Computed values

| crystal | method | remark | result |
|---|---|---|---|
| Al(N(CH3)2)2(EtCp) adsorbed on Al/Co-terminated CoAl(110) | rev-vdW-DF2 | - | Al-C bond length of the adsorbed species 2.14 Å; maximum Al-N bond length within the adsorbate 1.93 Å; maximum C-N bond length within the adsorbate 1.48 Å |
| Al/Sc-terminated Al3Sc(111) with adsorbed Al(CH3)BrCl | rev-vdW-DF2 | some starts fell apart, so it may be short-lived | Al-C bond length of the adsorbed species 1.96 Å; C-H bond length of the adsorbed species 1.10 Å; Al-Cl bond length of the adsorbed species 2.26 Å |